Simulation summary

Compound; Symmetry; Case; Method; Formation energy [eV]
Ba2HgS3; Pnma; neutral S vacancy (site 3 of 3), 48-atom cell, from the pure elements; r²SCAN; 1.83